crystal; symmetry; case; theory; remark; highest Γ-point phonon frequency [cm^-1]
V3Se2; I4/mmm, #139; -; rVV10; without LO-TO splitting; 349
Cd6SeS3Te2; C2, #5; +3.6% shear deformation between [100] and [010]; GGA-PBEsol; without LO-TO splitting; 266